## reaction HfCpN* + H* → HfN* + CpH* on Hf/N-terminated HfN(100)
RPBE//rev-vdW-DF2 results
remark: this method puts whole depositions too far uphill
surface reaction energy ΔE, each adsorbate in its own cell: 1.43 eV

## hydroxylated rutile SnO2(110), with 4.7 terminal OH and 4.7 bridging OH per nm², ordered monolayer of the aminosilane C8H21NSi (O-H* + R-SiMe2(NMe2) → O-SiMe2R* + HNMe2, R = butyl)
rev-vdW-DF2 results
remark: not checked against measurements; sensitive to the slab's thickness; a small difference, which magnifies errors
incremental reaction energy per added molecule (2.33 → 3.11 nm⁻², negative if exothermic): 0.6 eV

## amorphous In-Ga-Zn oxide (In:Ga:Zn = 1:4:1), O atom (bonded to 1 In, 1 Ga and 1 Zn at 1.90 to 2.10 Å), defect-free, quenched sample 8
LAK on r2SCAN geometries results
remark: such values missed their lab check; a learned potential made the glass
¹⁷O quadrupole coupling constant (C_Q): 4.99 MHz

## CH3O adsorbed on Ru(0001) precovered with p-cymene at 0.6 molecules per nm², 1.59 nm² cell, cymene: p-cymene
optB88-vdW//rev-vdW-DF2 results
remark: the same calculation in rev-vdW-DF2 missed its lab check on clean surfaces
E_form (ref. CH4(g), H2O(g), H2(g)): 0.35 eV